Calculated properties

Within PBEsol, the step along [001] on the (110) surface of NiAl in Pm-3m (unreconstructed, one layer high, from the vicinal (210) surface with terraces 6.1 Å wide, lowest-energy edge termination in PBEsol at midway chemical potentials, whose least coordinated atom is Al with 8 neighbours, with 0.5 more Al atoms per period than the crystal and its terraces would have, for the Al atom with 11 neighbours within 2.98 Å) is found to have an outward relaxation perpendicular to the vicinal surface relative to the bulk-terminated position of 0.10 Å and a mean bond strain with respect to the bulk crystal of 0.7 %.
The step along [011] on the Al-ended (100) surface of RuAl in Pm-3m (unreconstructed, one layer high, from the vicinal (5 -1 1) surface with terraces 10.5 Å wide, third lowest-energy edge termination in PBEsol at midway chemical potentials, whose least coordinated atom is Al with 7 neighbours, with 1 fewer Al atom per period than the crystal and its terraces would have, for the Ru atom with 8 neighbours within 3.09 Å) was studied in PBEsol, where its outward relaxation perpendicular to the vicinal surface relative to the bulk-terminated position equals -0.11 Å, its mean bond strain with respect to the bulk crystal equals -2.5 % and its centre of gravity of the occupied d states referenced to the Fermi energy equals -1.71 eV.